Computed values

* Zr2TiHfO8 in P-1, triclinic: r2SCAN (remark: doubtful: it includes the strain energy of another functional's geometry) enthalpy of mixing ΔH_mix from the P21/c end members HfZrO4 and TiZrO4 6.367 meV atom⁻¹